RPBE run on a 4-atom In cluster on Co(0001), lowest flat-lying form finished: shortest In-In distance in the cluster = 3.18 Å, shortest adsorbate–Co(surface) distance = 2.65 Å, net Bader charge of the cluster = 0.88 e, sum of the Hirshfeld spin moments of the cluster atoms = 0.4 Bohr magnetons, cluster/support interaction energy with the isolated cluster kept at its adsorbed geometry (positive for attraction) = 5.70 eV
r²SCAN+rVV10 run on In_4 adsorbed on F-covered α-cristobalite SiO2(101) (4.9 F/nm²), lowest-energy 3D or upright configuration finished: shortest In-In distance in the cluster = 2.90 Å, shortest adsorbate–F(surface) distance = 3.14 Å, net Bader charge of the cluster = 0.12 e, sum of the Hirshfeld spin moments of the cluster atoms = 1.9 Bohr magnetons, cluster/support interaction energy with the isolated cluster kept at its adsorbed geometry (positive for attraction) = 0.36 eV
r²SCAN+rVV10 run on In5 cluster adsorbed on monolayer MoS2, lowest-energy 3D or upright configuration finished: shortest In-In distance in the cluster = 2.86 Å, shortest adsorbate–S(surface) distance = 2.80 Å, net Bader charge of the cluster = 0.88 e, sum of the Hirshfeld spin moments of the cluster atoms = 0.5 Bohr magnetons, cluster/support interaction energy with the isolated cluster kept at its adsorbed geometry (positive for attraction) = 1.97 eV
r²SCAN+rVV10 run on In_3 supported on the 0.25 ML (2×2) phase of hcp-bound O on Ru(0001), energetically preferred flat adsorption geometry (remark: the slab's magnetism may be an artefact) finished: shortest In-In distance in the cluster = 3.26 Å, shortest adsorbate–Ru(surface) distance = 2.73 Å, net Bader charge of the cluster = 1.18 e, sum of the Hirshfeld spin moments of the cluster atoms = 0.0 Bohr magnetons, cluster/support interaction energy with the isolated cluster kept at its adsorbed geometry (positive for attraction) = 6.83 eV
r²SCAN+rVV10 run on In4/Cu(111), energetically preferred flat adsorption geometry finished: shortest In-In distance in the cluster = 3.03 Å, shortest adsorbate–Cu(surface) distance = 2.60 Å, net Bader charge of the cluster = 0.92 e, sum of the Hirshfeld spin moments of the cluster atoms = 0.0 Bohr magnetons, cluster/support interaction energy with the isolated cluster kept at its adsorbed geometry (positive for attraction) = 6.99 eV
r²SCAN+rVV10 run on adsorbed In cluster of size n = 2 on Si(111) whose top Si atoms each carry one H, energetically preferred flat adsorption geometry finished: shortest In-In distance in the cluster = 3.00 Å, shortest adsorbate–H(surface) distance = 2.30 Å, net Bader charge of the cluster = 0.35 e, sum of the Hirshfeld spin moments of the cluster atoms = 1.4 Bohr magnetons, cluster/support interaction energy with the isolated cluster kept at its adsorbed geometry (positive for attraction) = 0.65 eV
r²SCAN+rVV10 run on a 3-atom In cluster on monolayer WSe2, lowest heaped or upright form finished: shortest In-In distance in the cluster = 2.93 Å, shortest adsorbate–Se(surface) distance = 3.10 Å, net Bader charge of the cluster = 0.36 e, sum of the Hirshfeld spin moments of the cluster atoms = 2.3 Bohr magnetons, cluster/support interaction energy with the isolated cluster kept at its adsorbed geometry (positive for attraction) = 0.82 eV
r²SCAN+rVV10 run on In_5 on clean α-Al2O3(0001), energetically preferred flat adsorption geometry (remark: the flat form isn't level) finished: shortest In-In distance in the cluster = 2.82 Å, shortest adsorbate–O(surface) distance = 2.39 Å, net Bader charge of the cluster = 0.57 e, sum of the Hirshfeld spin moments of the cluster atoms = 0.9 Bohr magnetons, cluster/support interaction energy with the isolated cluster kept at its adsorbed geometry (positive for attraction) = 5.70 eV
r²SCAN+rVV10 run on a 4-atom In cluster on bare monoclinic HfO2(-111), lowest flat-lying form finished: shortest In-In distance in the cluster = 3.06 Å, shortest adsorbate–O(surface) distance = 2.28 Å, net Bader charge of the cluster = 0.70 e, sum of the Hirshfeld spin moments of the cluster atoms = 0.0 Bohr magnetons, cluster/support interaction energy with the isolated cluster kept at its adsorbed geometry (positive for attraction) = 3.86 eV
r²SCAN+rVV10 run on indium cluster (n = 4) on a bare TiN(100) substrate, energetically preferred flat adsorption geometry finished: shortest In-In distance in the cluster = 3.10 Å, shortest adsorbate–N(surface) distance = 2.38 Å, net Bader charge of the cluster = 0.02 e, sum of the Hirshfeld spin moments of the cluster atoms = 0.0 Bohr magnetons, cluster/support interaction energy with the isolated cluster kept at its adsorbed geometry (positive for attraction) = 5.23 eV
r²SCAN+rVV10 run on In5/Ta(110), energetically preferred flat adsorption geometry finished: shortest In-In distance in the cluster = 2.93 Å, shortest adsorbate–Ta(surface) distance = 2.91 Å, net Bader charge of the cluster = -0.84 e, sum of the Hirshfeld spin moments of the cluster atoms = 0.0 Bohr magnetons, cluster/support interaction energy with the isolated cluster kept at its adsorbed geometry (positive for attraction) = 10.27 eV
r²SCAN+rVV10 run on a 5-atom In cluster on monolayer h-BN, lowest flat-lying form finished: shortest In-In distance in the cluster = 2.79 Å, shortest adsorbate–N(surface) distance = 3.46 Å, net Bader charge of the cluster = 0.13 e, sum of the Hirshfeld spin moments of the cluster atoms = 1.0 Bohr magnetons, cluster/support interaction energy with the isolated cluster kept at its adsorbed geometry (positive for attraction) = 0.77 eV
GGA-PBEsol run on In_5 on tetragonal W2N (β-Mo2N type), clean (001) surface, energetically preferred flat adsorption geometry (remark: the surface is metastable, as it has a lower form) finished: shortest In-In distance in the cluster = 3.10 Å, shortest adsorbate–N(surface) distance = 2.72 Å, net Bader charge of the cluster = 0.08 e, sum of the Hirshfeld spin moments of the cluster atoms = 0.0 Bohr magnetons, cluster/support interaction energy with the isolated cluster kept at its adsorbed geometry (positive for attraction) = 11.18 eV